Task: estimate the PBEsol ΔSCF on r2SCAN+rVV10 geometries result for a C atom (in C4H10Al; bonded to 2 H, C and Al, and to Al of the surface) of reacted AlEt3 (split into C4H10Al (on Al and N) and C2H5 (on Al)) on bare AlN(10-10) (coverage 1.08 per nm²) (remark: its lab check passed, but had no case like this; other products may be lower).
Answer: binding energy E_b of the carbon 1s level with respect to the vacuum level of the surface without adsorbates (calibrated to one measured line) 289.29 eV

Q: What does HSE06//r2SCAN+rVV10 give for a single Na adatom on bare MgO(100) (remark: the same calculation in r2SCAN+rVV10 missed its lab check on barriers)?
A: The surface migration energy by the hopping mechanism, easiest direction is 0.121 eV.

Q: What does r2SCAN on r2SCAN+rVV10 geometries give for a surface O atom (bonded to Hf, and to Zr of the adsorbate; accepting an H bond from O; level with the adsorbate-free surface's top heavy atom) beside the adsorbed product of the step O-Zr(NMe2)3* + H2O → O-Zr(NMe2)2(OH)* + HNMe2 (earlier: Zr(NMe2)4 binds at O-H and loses NMe2 as HNMe2) on hydroxyl-covered monoclinic HfO2(-111) with OH densities of 2.3 nm⁻² (terminal) and 2.3 nm⁻² (bridging) (coverage 0.76 per nm²) (remark: the product may have lower forms)?
A: The O Bader charge (ground state) is -1.25 e and the final-state Bader charge of O, including the core-hole charge is -0.76 e.

Task: estimate the rev-vdW-DF2 result for HfHCp(NH) adsorbed on Hf/N-terminated HfN(100).
Answer: internal Hf-H bond length of the adsorbate 1.93 angstrom and internal Hf-N bond length of the adsorbate 1.99 angstrom

Q: What does PBEsol ΔSCF on r2SCAN+rVV10 geometries give for a C atom (in C2H5; bonded to 3 H and C) of reacted ZnEt2 (split into C2H5Zn (on C and Si) and C2H5 (on Si)) on unterminated 4H-SiC(11-20) surface (coverage 0.93 per nm²) (remark: its lab check passed, but had no case like this; other products may be lower)?
A: The binding energy E_b of the carbon 1s level with respect to the vacuum level of the surface without adsorbates (calibrated to one measured line) is 290.21 eV and the binding energy offset of the carbon 1s photoemission peak from the substrate's own peak is 2.11 eV.

Task: estimate the LC-ωPBE-D3(BJ)/SMD//B3LYP-D4 result for the aqueous oxidation of the Ge-Si bond of Ge(SiH3)2(OH)-SiH3 (a cluster model of SiGe) by H2O2 with HCl (3 further explicit waters, etchant at 1 mol/L, its parts already together, multistep oxidation) (remark: this method missed its lab check).
Answer: free energy of the pre-reaction complex with respect to the isolated reactants at 25 °C 6.7 kJ mol⁻¹, G(TS1) − G(separated reactants) for Si–O bond formation with H transfer at 25 °C 78.7 kJ mol⁻¹, ΔG(IM1) vs. separated reactants (bond intact, 25 °C) 65.7 kJ mol⁻¹, free energy of the second transition state (Ge–Si bond breaking) relative to the isolated reactants at 25 °C 100.8 kJ mol⁻¹, Gibbs energy of the second reaction intermediate referenced to the infinitely separated reactants (after bond scission, with no group in its place, 25 °C) 69.7 kJ mol⁻¹ and Gibbs energy of the third transition state relative to the separated reactants (Ge-O forms, O-O breaks and 2 H transfers, 25 °C) 116.6 kJ/mol

Q: What does DFT-HSE06 give for the vacancy–lithium complex (V(O)–Li(Ga)) in monoclinic gallium(III) oxide (on the Ga site with 6 O neighbours at a mean 2.00 Å and the O site with 3 Ga neighbours at a mean 1.87 Å, net spin 1 μB at charge -1 and 0 μB at charge -2, in a metastable form at charge -1) (remark: one charge is never the lowest (negative U); the host also self-traps holes; such values missed their lab check)?
A: The emission linewidth at 0 K for hole capture by the -2 charge state is 0.51 eV.

Task: estimate the r2SCAN ΔSCF on HSE06 geometries result for a Si atom (bonded to 3 C at 1.90 to 1.91 Å and 1 Si at 2.59 Å; 2.8 Å from the defect's centre; 0.5 Å into the 4H-SiC from the interface at the Si face (0001) of 4H-SiC) at an O vacancy with added 2 H (charge +2; 1.2 Å into the amorphous SiO2 from the interface at the Si face (0001) of 4H-SiC) in a stack of SiO2 on the (0001) and (000-1) surfaces of 4H-SiC (remark: atoms' shifts narrowly missed their lab check; one small model of the interface; the passivant doesn't stay bonded at the defect; the frozen core made Si's shifts 12% too large in test molecules).
Answer: Si 2p binding energy minus its average over interior sites of the 4H-SiC without the defect 1.20 eV

Task: estimate the rev-vdW-DF2 result for the band of the N-H stretch of hydrogen-bonded NH2 bonded to Hf and Si (one mode per cell) at the reacting site after the step N-H* + Hf(NMe2)4 → N-Hf(NMe2)3* + HNMe2 on (10-10)-oriented β-Si3N4 with 4.5 NH2 and 4.5 NH surface species per nm² (1.3 nm² cell) (remark: the product may have lower forms).
Answer: mean bond length ⟨r⟩ of the stretching bonds 1.045 angstrom

Task: estimate the r2SCAN ΔSCF on r2SCAN+rVV10 geometries result for a C atom (bonded to 2 C and Si, and to Mo of the surface) of intact adsorbed SiPh(OMe)3 on clean (110) surface of molybdenum (coverage 0.65 per nm²) (remark: not checked against measurements).
Answer: core-level C 1s binding-energy shift (relative to C bonded to 2 C and Si in gaseous SiPh(OMe)3, after adding the adsorbate-free surface's work function) -0.99 eV, initial-state part of the C 1s shift (relative to C bonded to 2 C and Si in gaseous SiPh(OMe)3, after adding the adsorbate-free surface's work function) 1.57 eV and final-state (screening) part of the C 1s shift (relative to C bonded to 2 C and Si in gaseous SiPh(OMe)3, after adding the adsorbate-free surface's work function) -2.56 eV

Task: estimate the PBEsol ΔSCF on r2SCAN+rVV10 geometries result for an N atom (in C6H12NSi2; bonded to 2 Si, and to 3 Ti of the surface) of reacted SiMe3(NHSiMe3) (split into C6H12NSi2 (on Ti) and 7 × H (on Ti)) on clean (0001) surface of titanium (coverage 0.84 per nm²) (remark: its lab check passed, but had no case like this; other products may be lower).
Answer: binding energy of the N 1s photoemission line (zero at the Fermi level, calibrated using one measured line) 397.51 eV

Task: estimate the DFT-r2SCAN result for an O atom (bonded to 3 In and 1 Ga; 3.06 Å from the defect) at an O vacancy with one H 2.1 Å away (charge -1; as H on metal; the missing O was bonded to 2 In and 2 Zn; the metals nearest to the vacant site are In at 1.4 Å, Zn at 2.2 Å, Zn at 2.6 Å, Zn at 2.7 Å and In at 2.7 Å) in amorphous In-Ga-Zn-O (In:Ga:Zn = 5:1:6) (remark: such values missed their lab check; a learned potential made the glass; the structure isn't a minimum in HSE06; it may ionize in a larger cell; metals trap two of the electrons, and in HSE06 such forms are almost never as stable as charge +1).
Answer: oxygen-17 quadrupolar coupling C_Q 2.12 MHz and quadrupolar asymmetry parameter η_Q 0.67

Q: What does DFT-r2SCAN give for one impact of a neutral 35 eV Ar atom on bare Ru(0001) slab (incident along the normal, on a line that passes 0.77 Å from Ru at the top and 1.30 Å from Ru 2.0 Å below the top, slab at 0 K, at the moment of the greatest force on the projectile) (remark: not checked against measurements; one trajectory, not a mean)?
A: The potential energy V (zero for the slab at rest with the projectile far away) is 20.91 eV.

Q: What does DFT-HSE06 give for Mg-doped wurtzite ZnS with Mg on 16.7% of cation sites (stress-free, one quasi-random Zn40Mg8S48 cell) (remark: this method missed its lab check)?
A: The calculated band gap (counting any defect levels) is 3.5 eV.

Task: estimate the r2SCAN+rVV10//rev-vdW-DF2 result for HCOOH* → HCOO* + H* on Cp-precovered Ir(111) (1.9 Cp/nm²) (1.61 nm² cell) (remark: the same calculation in rev-vdW-DF2 missed its lab check on clean surfaces' barriers; the layer has a lower arrangement that the search missed; the clean surface's cell may differ in width).
Answer: transition-state energy relative to that on the clean surface, both referenced to the gas phase -0.09 eV

Q: What does DFT-PBEsol give for an individual Mg atom on the (0001) surface of Os (remark: the same calculation in r2SCAN+rVV10 missed its lab check on barriers)?
A: The surface migration energy by the hopping mechanism, easiest direction is 0.093 eV.

Q: What does r2SCAN+rVV10 give for an unsupported w-GaN(0001) film (P6_3mc, 6 cation layers) (2×2 cell, with 1 × (F⁻ added on the positive face and H⁺ added on the negative face) per 35 Å² cell) (remark: not checked against measurements; the relaxation didn't fully converge; without spin, though a triplet is lower in r2SCAN+rVV10; it may have no barrier to the lower form; only metastable)?
A: The percentage change from bulk in the separation of cation layers 1 and 2 (labelled from the positively polarised face) is -1.1 %, the percentage change from bulk in the separation of cation layers 2 and 3 (labelled from the positively polarised face) is -0.3 %, the percentage change from bulk in the separation of cation layers 3 and 4 (labelled from the positively polarised face) is -0.5 %, the percentage change from bulk in the separation of cation layers 4 and 5 (labelled from the positively polarised face) is -0.4 % and the percentage change from bulk in the separation of cation layers 5 and 6 (labelled from the positively polarised face) is 0.0 %.

Q: What does r2SCAN+rVV10 give for a C atom (bonded to 2 H and C, and to 3 Cu of the surface) of intact adsorbed C2H5 on clean (111) surface of copper (coverage 1.14 per nm²)?
A: The internuclear distance of the carbon-hydrogen bond is 1.11 angstrom, the bond distance R(C–C) is 1.54 angstrom, the shortest adsorbate–surface C–Cu distance is 2.19 angstrom, the d_max(C–Cu) to the surface is 2.29 angstrom and the z coordinate relative to the highest non-hydrogen atom of the slab without adsorbate is 1.8 angstrom.

Task: estimate the ωB97M-V/SMD//B3LYP-D4 result for oxidation of the Si-H bond of SiH(GeH3)2-H (SiGe cluster model) by H2O2(aq) with HCl(aq) (3 further explicit waters, etchant at 1 mol/L, its parts already together, one-step oxidation) (remark: this method missed its lab check; the change with temperature is unreliable; probably too high, as this functional overestimates saddles with a long O-O bond).
Answer: Gibbs energy of activation at 80 °C taken as the largest increase from the reactants or any preceding minimum 151.2 kJ mol⁻¹ and log10(k_Eyring/s⁻¹) per bond at 80 °C with 1 mol/L pre-associated etchant -9.5

Task: estimate the ωB97M-V/SMD//B3LYP-D4 result for the aqueous cleavage of the Si-Ge bond of Si(OH)2-Ge on an edge of a ten-atom cage cut from silicon and capped with H, as on a (100) face, with Si elsewhere (a cluster model of SiGe) by water (3 further explicit waters, in pure water, associative path) (remark: this method missed its lab check).
Answer: Gibbs free energy of the product complex relative to the separated reactants at 25 °C -58.1 kJ mol⁻¹

Task: estimate the DFT-r2SCAN result for a Ga atom (bonded to 5 O; 3.80 Å from the defect) at interstitial H (charge -1; as H on metal; nearest metals Ga at 1.7 Å, Ga at 1.9 Å, Ga at 2.7 Å, Ga at 3.3 Å and Ga at 3.4 Å) in a-GaZnO (Ga:Zn = 5:1) (remark: not checked against measurements; a learned potential made the glass; usually not the lowest form at this charge; without the cell's charged background, about 0.2 eV higher per unit of positive charge; with the core hole its sign may differ).
Answer: Ga 1s XPS binding energy shift (initial-state approximation) referenced to the mean of all Ga sites in the defect-free film -0.09 eV and initial-state Ga 1s core-level binding energy shift relative to the same atom in the defect-free structure 0.02 eV

Q: What does LAK ΔSCF on r2SCAN geometries give for an O atom (neighbours Ga at 1.80 Å (which has 4 O), Ga at 1.84 Å (4 O), Zn at 1.96 Å (4 O)) in a-GaZnO (Ga:Zn = 1:1) (defect-free, quenched sample 5) (remark: not checked against measurements; a learned potential made the glass)?
A: The ΔE_B(O 1s) with respect to the pristine-film O average is -0.09 eV.

Q: What does PBEsol on r2SCAN geometries give for an Ga atom inserted into amorphous Zr41Si11N48 (relaxed from the largest voids, mean over sites) (remark: the same calculation in r2SCAN missed its lab check; a learned potential made the glass; the glass settled further at some sites; some hops end in hardly any well; single hops understate the barrier to diffusion)?
A: The minimum migration energy for one hop is 1.10 eV and the solution energy at the transition state of the lowest-barrier hop (bulk Ga reference) is 1.52 eV.

Task: estimate the rev-vdW-DF2 result for OH* → H* + O* on O-precovered Rh(111) (9.9 O atoms/nm²) (1.01 nm² cell) (remark: not checked against measurements; the layer rearranges into a higher form than its reference, and a lower one may exist; the search may have missed a lower arrangement of the layer).
Answer: surface reaction energy ΔE, each adsorbate in its own cell 0.52 eV